compound; symmetry; case; theory; remark; result
Ti-Sn compound Ti5Sn; #65; -; HSE; doubtful: it includes the strain energy of another functional's geometry; formation energy per atom -0.20 eV/atom
YAuInAl4; P4/mmm; -; SevenNet-l3i5 (machine-learned potential); -; formation energy per atom -0.32 eV/atom
Sn2Pb2Se2TeS; #25; -; r²SCAN; -; atomic volume 29.4 Å³ per atom
TaNbSi2C4; P3m1; -3% biaxial strain in the (10-10) plane; r2SCAN+rVV10; doubtful; density of states within about 0.2 eV of the Fermi energy 0.313 states/eV per atom
TiWRu4Al2; P4/mmm; -; GGA-PBEsol; -; "density of states within about 0.2 eV of the Fermi energy 0.098 states/eV per atom; arithmetic mean of the Voigt and Reuss shear moduli 136.7 GPa; polycrystalline Young's modulus (Hill) 348.3 GPa; C11 438.1 GPa; C12 175.3 GPa; C13 160.3 GPa"
H4SnP2F2; #12; -; HSE06+D3(BJ); -; formation energy per atom -0.67 eV/atom
IBr; Cmcm; on the lattice of ICl; RS-DDH+SOC; -; computed Eg^dir 3.004 eV
Ni-Au-Zn compound Ni2AuZn; #12; -; HISS; -; net magnetization 0.44 μB per atom
Cs-Rb-Ca-Bi compound CsRbCa2Bi2; #99; -; MACE-MPA-0 (machine-learned potential); -; "C44 6.67 GPa; Poisson's ratio (Voigt–Reuss–Hill average) 0.272; polycrystalline P-wave velocity 2.464 km/s; isotropic aggregate VS 1.380 km/s; Debye temperature ΘD from the average sound velocity 129.8 K"
W-Rh compound WRh; #51; (010) in-plane biaxial strain of +1.2%; PET-OMat-S (machine-learned potential); without LO-TO splitting; highest phonon wavenumber at q = 0 (without LO–TO splitting) 196 cm⁻¹
PbSbNO2; #46; -; LDA; -; lowest zone-center optical phonon frequency (negative if imaginary) -111.5 cm⁻¹
Ca3MgO4 (calcium magnesium oxide); #65; uniaxial [001] strain of +0.8%; GGA-PBEsol; -; "energy relative to the unstrained structure 0.476 meV per atom; longitudinal stress in uniaxial tension (+) or compression (−) 1.514 GPa"